Crystal & Space group & System & Method & Remark & Result \\
\hline
Sn$_{3}$Ag$_{2}$La$_{2}$ & No. 11 & V$_{Sn}^{0}$ defect (6-fold site), 28-atom cell, chemical potentials of the pure elements & SG4 & doubtful: it includes the strain energy of another functional's geometry & E$_{form}$ 2.69 eV \\
CaRhAsF & P4/nmm & - & r²SCAN & - & E$_{f}$ -2.14 eV per atom \\
Au6Ag15Zn11Ni & Cm & - & r2SCAN+rVV10 & - & average DOS within approximately ±0.4 eV of the Fermi level 0.281 states/eV per atom \\
Ru2GeSi & Fm-3m & - & r2SCAN+SOC & - & E$_{f}$ -0.40 eV per atom \\